Computed values

According to LAK, the neutral barium self-interstitial in Ba5SnS6 [C2/m] (relative to the pure elements, supercell of 36 atoms) (remark: doubtful: it includes the strain energy of another functional's geometry) has a defect formation enthalpy ΔHf of 0.39 eV.

At the DFT (LDA) level, a neutral vacancy on the silicon sublattice (site 1 of 4) in Ge3Si7 [I-4m2] (50-atom simulation cell, Si-rich chemical potentials) (remark: doubtful: it includes the strain energy of another functional's geometry) shows a defect formation enthalpy ΔHf of 4.04 eV.

According to PET-OMat-S (machine-learned potential), a neutral Fe vacancy (site 1 of 3) in LaY2Fe9 [R-3m] (36-atom cell, from the pure elements) has a defect formation enthalpy ΔHf of 1.99 eV.

At the DFT-PBEsol level, neutral tungsten on the gold site in WPt6Au [P4/mmm] (relative to the pure elements, supercell of 32 atoms) shows a defect formation enthalpy ΔHf of -0.33 eV.

At the DFT-r2SCAN level, a neutral vacancy on the palladium sublattice in Pd6AuIn8 [R-3] (relative to the pure elements, supercell of 30 atoms) shows a defect formation enthalpy ΔHf of 1.38 eV.

At the DFT-HSE06 level, a neutral vacancy on the lithium sublattice (site 2 of 2) in Li2LaBiSe4 [P2/m] (relative to the pure elements, supercell of 32 atoms) (remark: doubtful: it includes the strain energy of another functional's geometry) shows a defect formation enthalpy ΔHf of 3.44 eV.

At the DFT-PBEsol level, neutral zirconium on the titanium site (site 1 of 4) in ZrTi4NbN6 [P3m1] (relative to the pure elements, supercell of 48 atoms) (remark: doubtful: the cells may differ in a second way, such as a distortion that only some of them made, so their differences needn't come from the stated change) shows a defect formation enthalpy ΔHf of 0.26 eV.

According to DFT-HSE06, a neutral vacancy on the nitrogen sublattice in In4NPAs2 [P-42m] (relative to the pure elements, supercell of 32 atoms) (remark: doubtful: it includes the strain energy of another functional's geometry) has a defect formation enthalpy ΔHf of 0.95 eV.

At the DFT-HSE06 level, a neutral vacancy on the carbon sublattice (site 4 of 4) in Hf5Ta2C7 [C2/m] (relative to the pure elements, supercell of 42 atoms) (remark: doubtful: it includes the strain energy of another functional's geometry) shows a defect formation enthalpy ΔHf of 1.22 eV.

According to BEEF-vdW, a neutral vacancy on the nickel sublattice in MoNiB2 [P2_1/m] (relative to the pure elements, supercell of 32 atoms) (remark: doubtful: it includes the strain energy of another functional's geometry) has a defect formation enthalpy ΔHf of 1.35 eV.

At the DFT-HSE06 level, a neutral Se-on-Ag antisite in AgSbSe3 [C2/m] (30-atom cell, from the pure elements) (remark: doubtful: it includes the strain energy of another functional's geometry) shows a defect formation enthalpy ΔHf of 0.84 eV.

At the DFT-PBEsol level, a neutral Ti-on-Co antisite in Ti2CoAl [I4/mmm] (32-atom cell, from the pure elements) shows a defect formation enthalpy ΔHf of 1.39 eV.

At the HSE06+D3(BJ) level, the neutral tin self-interstitial in Hf2Sn3S4Se6 [P3m1] (relative to the pure elements, supercell of 45 atoms) (remark: doubtful: it includes the strain energy of another functional's geometry) shows a defect formation enthalpy ΔHf of 0.73 eV.

According to PET-OMAD-S (machine-learned potential), a neutral Mo vacancy in MoRu4Al3 [I4/mmm] (32-atom cell, from the pure elements) has a defect formation enthalpy ΔHf of 3.96 eV.

At the WC level, neutral phosphorus on the aluminum site (site 3 of 3) in GaAl3As2P2 [Pm] (relative to the pure elements, supercell of 32 atoms) (remark: doubtful: it includes the strain energy of another functional's geometry) shows a defect formation enthalpy ΔHf of 2.90 eV.

According to optB88-vdW, neutral zinc on the copper site in BaCuZnAl [R3m] (relative to the pure elements, supercell of 32 atoms) (remark: doubtful: it includes the strain energy of another functional's geometry) has a defect formation enthalpy ΔHf of 0.11 eV.

According to DFT-PBEsol, neutral rhodium on the lanthanum site in LaRhSn5 [P4/mmm] (relative to the pure elements, supercell of 28 atoms) has a defect formation enthalpy ΔHf of 2.67 eV.

At the r²SCAN+rVV10 level, a neutral vacancy on the iron sublattice (site 4 of 5) in Fe8Pt3Ni [Pmmm] (relative to the pure elements, supercell of 48 atoms) (remark: doubtful: it includes the strain energy of another functional's geometry) shows a defect formation enthalpy ΔHf of 1.83 eV.

According to MACE-MPA-0 (machine-learned potential), the neutral indium self-interstitial in La5InTe4 [I4/m] (relative to the pure elements, supercell of 30 atoms) has a defect formation enthalpy ΔHf of 2.16 eV.

At the PET-OMat-S+D3(BJ) (machine-learned potential) level, a neutral vacancy on the iodine sublattice in Ca2NI [P6_3/mmc] (relative to the pure elements, supercell of 32 atoms) shows a defect formation enthalpy ΔHf of 3.59 eV.

According to r²SCAN+SOC, neutral zinc on the cadmium site (next to 1 S and 3 Te) in Cd3ZnSTe3 [Amm2] (relative to the pure elements, supercell of 32 atoms) (remark: doubtful: it includes the strain energy of another functional's geometry) has a defect formation enthalpy ΔHf of 0.06 eV.

At the r²SCAN+SOC level, a neutral vacancy on the palladium sublattice (site 3 of 3) in La2ScPd4Si3 [P-4m2] (relative to the pure elements, supercell of 30 atoms) (remark: doubtful: it includes the strain energy of another functional's geometry) shows a defect formation enthalpy ΔHf of 2.18 eV.

At the DFT-r2SCAN level, a neutral Si vacancy (next to 4 Si) in Si4Ge3Sn [Amm2] (32-atom cell, from the pure elements) shows a defect formation enthalpy ΔHf of 1.63 eV.

At the DFT-PBEsol level, a neutral oxygen interstitial defect in HfTaNbC3 [P3m1] (relative to the pure elements, supercell of 48 atoms) shows a defect formation enthalpy ΔHf of 0.75 eV.

At the r²SCAN+rVV10 level, neutral cobalt on the gallium site (site 2 of 3) in Y4CoGa3 [Pmm2] (relative to the pure elements, supercell of 32 atoms) shows a defect formation enthalpy ΔHf of 1.89 eV.

According to LDA+SOC, a neutral Se-on-Te antisite (site 3 of 5) in Sb4SeTe5 [Cm] (30-atom cell, from the pure elements) (remark: doubtful: it includes the strain energy of another functional's geometry) has a defect formation enthalpy ΔHf of -0.17 eV.

According to PET-OMat-S (machine-learned potential), neutral bromine on the chlorine site in SrClBr [P4/nmm] (relative to the pure elements, supercell of 24 atoms) has a defect formation enthalpy ΔHf of 0.63 eV.

At the DFT-PBEsol level, a neutral vacancy on the oxygen sublattice in FrHO [Cmc2_1] (relative to the pure elements, supercell of 36 atoms) shows a defect formation enthalpy ΔHf of 3.79 eV.

At the DFT-PBEsol level, neutral cobalt on the iridium site in Fe4IrCoSi2 [P-4m2] (relative to the pure elements, supercell of 32 atoms) shows a defect formation enthalpy ΔHf of -0.13 eV.

According to r²SCAN+rVV10, the neutral nickel self-interstitial in Ba4NiO6 [R-3c] (relative to the pure elements, supercell of 44 atoms) has a defect formation enthalpy ΔHf of 1.18 eV.

According to r²SCAN+rVV10, neutral cobalt on the silicon site in HfCoSi [Pnma] (relative to the pure elements, supercell of 24 atoms) (remark: doubtful: it includes the strain energy of another functional's geometry) has a defect formation enthalpy ΔHf of 2.58 eV.

According to SevenNet-0 (machine-learned potential), neutral germanium on the palladium site (4-fold site) in CaPd2GeSi [P4/nmm] (relative to the pure elements, supercell of 40 atoms) has a defect formation enthalpy ΔHf of 0.95 eV.